First-principles data

r2SCAN+rVV10 predicts that the reaction O-H* + AsH3 → O-AsH2* + H2 on dried a-SiO2 with strained, exposed Si sites and 1.4 free OH/nm² (1.45 nm² periodic slab model) (remark: one patch of a glass that a learned potential made; the slab has a lower form) has a q_Bader of the reacting O atom at the transition state of -1.48 e and a q_Bader of the reacting As atom at the transition state of 1.11 e.